Simulation summary

r²SCAN, from the optical spectrum predicts that orthorhombic BiReO4 in Cmcm, No. 63 has a Drude plasma frequency of 3.69 eV. r²SCAN+rVV10, from the optical spectrum predicts that tetragonal Ca3SnF4 in P4/mmm, No. 123 has a Drude plasma frequency of 4.05 eV.